Calculated properties

smithsonite (ZnCO3) in R-3c, (10-14) surface | r2SCAN meta-GGA | ionization energy 7.00 eV
YSF in P63/mmc | HSE06 hybrid DFT | computed band gap 3.57 eV
BiSbO3 in Pna21 | r2SCAN meta-GGA (remark: with spin-orbit coupling) | energy above competing phases 43 meV/atom
CoCu4Ge in P21/m, (100) surface plane | r2SCAN meta-GGA | work function 4.68 eV
V4Al2CN in P-3m1, neutral point defect Va_N, nitrogen chemical potential at its upper limit | r2SCAN meta-GGA | defect formation energy 2.82 eV
Fe3Ni in P4/nmm | r2SCAN meta-GGA (remark: the magnetic order is undecided) | net moment 2.21 μB/atom
Fe3B2 in P4/mbm | r2SCAN meta-GGA | volume 8.8 Å³/atom
LiMgZnBeScSe5 in Pc | r2SCAN meta-GGA | net moment 0.00 μB/atom